Calculated properties

Compound, Space group, Functional, Result
AlPt2Fe2, "C2/m, no. 12", PBEsol+SOC, mean density of states in a window of roughly ±0.4 eV centred on EF 0.791 states/eV per atom; maximum local spin moment 2.584 μB; maximum magnitude of the site-projected orbital moment 0.041 μB
ZnAgAsO4, "I-4, no. 82", GGA-PBEsol, E_form -1.03 eV/atom